Computed values

## amorphous InGaZnO4 (cooled at 270 K/ps), Ga atom (bonded to 4 O at 1.81 to 1.88 Å), defect-free, quenched sample 6
r2SCAN with semicore states results
remark: such values missed their lab check; a learned potential made the glass
quadrupole coupling C_Q of ⁷¹Ga: 15.5 MHz